Calculated properties

| Formula | Case | Functional | Remark | Result |
|---|---|---|---|---|
| a Si dangling bond (backed by three Si) with B in place of the Si near the interface of Si2N2O on Si(001) | 1.0 Å into the Si from interface 2 | r²SCAN | one site in one model; the same calculation in HSE06 missed its lab check | energy of the 0/-1 charge transition level above the valence-band maximum of silicon 0.55 eV |
| interstitial O near the SiO₂/Si(111) interface | on the a-SiO₂ side, 6.2 Å from interface 1, bonds to Si: 2 at charge 0, 2 at charge -2 | HSE06 | one site in one model; includes a wider rearrangement of the stack; the defect moves or rebonds away from this site; not converged with the cell's size; its depth differs with its charge; this method missed its lab check | energy of the 0/-2 charge transition level above the valence-band maximum of silicon 0.33 eV; trap level depth E_c − E_t for the 0/-2 transition, relative to E_c of silicon 0.80 eV; 0/-2 trap level above the valence band edge of amorphous SiO₂ 3.90 eV; thermodynamic transition level (0/-2), energy below the conduction band minimum of amorphous SiO₂ 3.57 eV |
| O vacancy near the interface of HfO₂/SiO₂ on Si(110) | 0.1 Å into the amorphous HfO2 from interface 2, the first interface of SiO2 with HfO2, at a site bonded to 2 Hf + 1 Si | r²SCAN | one site in one model; the same calculation in HSE06 missed its lab check | energy of the +1/0 charge transition level above the valence-band maximum of silicon 0.55 eV |
| interstitial H near the Si₃N₄/Si(111) interface | d = 0.6 Å from interface 1 into a-Si₃N₄, bonding: 1 N (q = +1), 1 Si (q = -1) | HISS | one site in one model; one charge is only metastable; its depth differs with its charge; the same calculation in HSE06 missed its lab check | energy of the +1/-1 charge transition level above the valence-band maximum of silicon 2.12 eV |
| near-interface Hf_Si in the HfO₂/Si(001) system | 1.3 Å into the Si from interface 2, the lower (001) face of Si against HfO2, at a site bonded to 4 Si | HISS | one site in one model; a metastable level in HSE06; includes a wider rearrangement of the stack; not converged with the cell's size; its depth differs with its charge | energy of the +2/+1 charge transition level above the valence-band maximum of silicon 1.38 eV |
| Si vacancy containing added H near the interface of Si₄O₅N₂ with the (001) face of Si | 3.4 Å from interface 1 on the Si side | r²SCAN | one site in one model; the same calculation in HSE06 missed its lab check | energy of the 0/-1 charge transition level above the valence-band maximum of silicon 0.52 eV |
| Si on Hf's site near the interface of Hf0.5Zr0.5O2/SiO2 on Si(001) | 0.8 Å into the amorphous SiO2 from interface 2, the first interface of SiO2 with Hf0.5Zr0.5O2, at a site bonded to 5 O | HISS | one site in one model; a metastable level in HSE06; the same calculation in HSE06 missed its lab check | energy of the -1/-2 charge transition level above the valence-band maximum of silicon 1.09 eV |
| O vacancy near the interface of ZrO₂/SiO₂ on Si(001) | amorphous SiO₂ at its second interface with ZrO₂ (interface 3), 2.3 Å into the SiO₂, Si coordination 2 | HSE06 | one site in one model; includes a wider rearrangement of the stack; not converged with the cell's size; this method missed its lab check | energy of the +2/0 charge transition level above the valence-band maximum of silicon 0.03 eV; trap level depth E_c − E_t for the +2/0 transition, relative to E_c of silicon 1.10 eV; +2/0 trap level above the valence band edge of amorphous ZrO₂ 3.33 eV; thermodynamic transition level (+2/0), energy below the conduction band minimum of amorphous ZrO₂ 1.74 eV; +2/0 trap level above the valence band edge of amorphous SiO₂ 3.84 eV; thermodynamic transition level (+2/0), energy below the conduction band minimum of amorphous SiO₂ 3.63 eV |